rev-vdW-DF2//r²SCAN+rVV10 run on amorphous HfO2 with 6.7 OH per nm², reaction O-H* + HfCl4 → O-HfCl3* + HCl at a full inhibitor layer of 1,2-ethanedithiol (bound by ethanedithiol + OH* → C2H5S2* + H2O; 3.3 per nm²), 1.19 nm² cell (remark: not checked against measurements; one patch of a glass that a learned potential made) finished: E(adsorbed products) − E(separated reactants) = -0.84 eV
optB88-vdW//r²SCAN+rVV10 run on clean (110) surface of tungsten, reaction MoO2(acac)2 → C10H13MoO6* + H* (by C-H scission; MoO2(acac)2 = bis(acetylacetonato)dioxomolybdenum) at a full inhibitor layer of bis(dimethylamino)dimethylsilane (bound by SiMe2(NMe2)2 → SiC4H12N* + C2H6N*; 1.3 per nm²), less one molecule per cell,, A = 1.48 nm² per cell (remark: not checked against measurements) finished: ΔETS (vs. separated reactants) = -4.87 eV, energy barrier with respect to the adsorbed state = 0.43 eV, TS energy on the inhibited surface relative to that on the uninhibited surface, each at its best site = 0.31 eV, E(adsorbed products) − E(separated reactants) = -5.78 eV
ωB97M-V//r²SCAN+rVV10 run on amorphous SiO2 with 4.1 OH/nm², reaction O-[C3H9Si]* + Al(iBu)3 → O-Al(iBu)2* + [C3H9Si]iBu (Al(iBu)3 = triisobutylaluminium) at a full inhibitor layer of (dimethylamino)trimethylsilane (bound by SiMe3(NMe2) + H* → SiC3H9* + C2H7N; 2.8 per nm²), less one molecule per cell,, A = 1.45 nm² per cell (remark: not checked against measurements; includes a rearrangement of the surface; one patch of a glass that a learned potential made; the slab has a lower form) finished: E(adsorbed products) − E(separated reactants) = -1.09 eV, reaction energy from the separated reactants to the separated products = -1.15 eV
r²SCAN+rVV10 run on TiN(100) (clean surface), reaction Ru(EtCp)(NC4H4) → Ru(EtCp)* + NC4H4* (Ru(EtCp)(NC4H4) = (ethylcyclopentadienyl)(pyrrolyl)ruthenium), A = 1.16 nm² per cell (remark: this method missed its lab check on barriers; a higher saddle may lie on the way; a lower, reacted state exists; an approximate top, which may be no true saddle) finished: energy barrier with respect to the adsorbed state = 1.11 eV
rev-vdW-DF2//r²SCAN+rVV10 run on clean (111) surface of copper, reaction [C2H4S2]H* + HfCl4 → [C2H4S2]HfCl3* + HCl at a full inhibitor layer of 1,2-ethanedithiol (bound by ethanedithiol → C2H5S2* + ½ H2; 6.1 per nm²), less one molecule per cell,, A = 1.48 nm² per cell (remark: not checked against measurements; from a constrained structure, not a true saddle; the products lie above the transition state; the reference layer relaxed to a lower form) finished: ΔETS (vs. separated reactants) = -0.19 eV
r²SCAN+rVV10 run on bare Ru(0001), bis(2,4-dimethylpentadienyl)ruthenium adsorbed on a full inhibitor layer of (dimethylamino)trimethylsilane (bound by SiMe3(NMe2) → SiC5H14N* + ½ H2; 1.9 per nm²), 1.57 nm² cell finished: shortest distance from the molecule's C to an inhibitor's H = 2.59 Å
transition-state theory on r²SCAN+rVV10 run on amorphous WO3 with 4.1 OH per nm² (a model of tungsten's native oxide), carrying the product of O-H* + Ru(C6H6)(chd) → O-Ru(C6H6)(chd·H)*, H2 adsorbed, A = 1.46 nm² per cell (remark: not checked against measurements; one patch of a glass that a learned potential made) finished: log10 of the pre-exponential for desorption of the adsorbed molecule without reaction, in s⁻¹, at 250 °C = 12.1, log10 of the molecular desorption rate constant in s⁻¹ at 150 °C = 12.2, log10 of the molecular desorption rate constant in s⁻¹ at 250 °C = 12.2, log10 of the molecular desorption rate constant in s⁻¹ at 350 °C = 12.2, log10 of the molecular desorption rate constant in s⁻¹ at 450 °C = 12.1